Calculated properties

* Co$_{5}$Ag$_{3}$ (Pmm2, #25): r²SCAN (remark: doubtful: it includes the strain energy of another functional's geometry) formation energy 0.39 eV per atom
* KIrS$_{2}$ (R-3m, #166): optB88-vdW (remark: without LO-TO splitting) highest zone-center phonon 342 cm⁻¹
* CoNi$_{2}$In$_{4}$ (R-3m, #166): r²SCAN density of states within about 0.2 eV of the Fermi level 0.584 states/eV per atom, spin polarisation near the Fermi level -17.21 %, largest spin moment on one atom 1.895 μB
* Mg$_{2}$ZnP$_{2}$ (Ibam, #72): PBEsol formation energy -0.45 eV per atom